Computed values

crystal & space group & system & method & remark & result \\
\hline
amorphous HfO2 with 6.7 OH per nm² & - & reaction O-[C3H9Si]* + Hf(OtBu)4 → O-Hf(OtBu)3* + [C3H9Si]OtBu (Hf(OtBu)4 = tetrakis(tert-butoxo)hafnium) at a full inhibitor layer of (dimethylamino)trimethylsilane (bound by SiMe3(NMe2) + H* → SiC3H9* + C2H7N; 2.5 per nm²), 1.19 nm² cell, gas at 10 Pa & transition-state theory on r²SCAN+rVV10 & not checked against measurements; crowded by its periodic images; one patch of a glass that a learned potential made; with estimated vibrations & log10 A (s⁻¹), reaction from the adsorbed state, 250 °C 8.8; log10 of the rate constant from the adsorbed state in s⁻¹ at 250 °C -10.5 \\
CaPdAl intermetallic & Pbcm & at the r2SCAN equilibrium geometry, lattice constants ordered c < a < b & LAK + Boltzmann transport with a constant relaxation time & the same calculation in r2SCAN missed its lab check on Hall coefficients for a constant mean free path; so anisotropic that a polycrystal's value can lie far from the mean & low-field Hall coefficient R$_{0}$ for H ∥ a at T = 295 K 0.325 ×10⁻¹⁰ m³/C; normal Hall coefficient at 295 K (low field along b, negative for n-type conduction) -6.60 ×10⁻¹⁰ m³/C; ordinary weak-field Hall coefficient at 295 K with the field along the c axis (negative for electron-like carriers) -7.98 ×10⁻¹⁰ m³/C; ordinary R$_{H}$ at 295 K (low-field limit, directional average, negative if electron-like) -4.75 ×10⁻¹⁰ m³/C \\
gaseous ReI4 & - & name: rhenium tetraiodide & binary-encounter-Bethe (BEB) theory on Hartree-Fock orbitals with an ωB97M-V threshold & not checked against measurements; its ionization threshold is unsure; Hartree-Fock's electronic state may differ from DFT's & Maxwellian-averaged ionization rate coefficient at an electron temperature of 2 eV 1.2e-15 m³/s; Maxwellian-averaged ionization rate coefficient at an electron temperature of 3 eV 8.5e-15 m³/s; Maxwellian-averaged ionization rate coefficient at an electron temperature of 5 eV 4.8e-14 m³/s; Maxwellian-averaged ionization rate coefficient at an electron temperature of 10 eV 2.1e-13 m³/s \\
SiIOH adsorbed on Si-terminated Mo3Si(110) & - & - & rev-vdW-DF2 & this method missed its lab check & formation energy relative to H$_{2}$O(g), SiH$_{4}$(g), HI(g) and H$_{2}$(g) -2.71 eV \\
aqueous complexation of the [Cu(H$_{2}$O)$_{4}$]⁺ cation by the CH$_{3}$S⁻ anion to produce [Cu(CH$_{3}$S)(H$_{2}$O)$_{2}$] + 2 H$_{2}$O & - & ligand, in any protonation state: methanethiolate & r²SCAN-D4/SMD//B3LYP-D4 with 12 explicit outer waters & the same calculation in ωB97M-V/SMD missed its lab check; the method's mean absolute error on like measurements is 1.9 log units; a structure keeps a stray imaginary mode & log10 of the association constant at 25 °C 12.9 \\
the gas-phase reaction MoOBr4 + NH3 → MoOBr3(NH2) + HBr & - & - & ωB97M(2)//PBE0-D3(BJ) & not checked against measurements & enthalpy change of the reaction at 298 K 26.3 kJ/mol \\
the gas-phase reaction SbCl2(NH2) → SbCl2 + NH2 & - & - & PBE0-D3(BJ) & not checked against measurements & bond dissociation energy at 298 K (as an enthalpy) 275.3 kJ/mol; ΔS(298 K, 1 bar) for the reaction 150 J/(mol K) \\
the gas-phase dissociation SiCl3(OSiH3)⁻ → SiCl2(OSiH3) + Cl⁻ & - & - & ωB97M-V//ωB97X-D3(BJ) & not checked against measurements & dissociation energy at 0 K 1.76 eV \\
gas-phase reaction TaCl3(NMe2)2 → TaCl3(NMe2) + NMe2 & - & - & PBE0-D3(BJ) & not checked against measurements & bond dissociation energy at 298 K (as an enthalpy) 286.0 kJ/mol; ΔS(298 K, 1 bar) for the reaction 198 J/(mol K) \\
N at a Σ3(110) twist GB in bcc Mo & - & solute concentration at the boundary of 1 atom/0.84 nm² & r2SCAN & this method missed its lab check & impurity segregation energy at the preferred site with respect to an interstitial position in bulk Mo (negative = exothermic) -1.38 eV \\
gas-phase dissociation InCl(NMe3)⁻ → In(NMe3) + Cl⁻ & - & - & ωB97M-V//ωB97X-D3(BJ) & not checked against measurements & dissociation energy at 0 K 1.18 eV \\
gas-phase ion-pair formation e⁻ + AlF3(SMe2) → AlF2(SMe2)⁺ + F⁻ + e⁻ & - & - & ωB97M-V//ωB97X-D3(BJ) & not checked against measurements & thermochemical threshold at 0 K 9.75 eV \\